{"formula": "TaS₂", "sg": "P6₃/mmc, No. 194", "xc": "r2SCAN+rVV10", "density of states at the Fermi level with spin-orbit coupling [per eV per atom]": 0.63, "cohesive energy per atom with spin-orbit coupling (SOC) [eV per atom]": 5.85, "experimental value": "TaS2 (phase not stated): cohesive energy = 5.87 eV per atom"}
{"formula": "Cu₂ZnSnTeSe₃", "sg": "Cm, No. 8", "xc": "r2SCAN+rVV10", "density of states at the Fermi level with spin-orbit coupling [per eV per atom]": 0.011}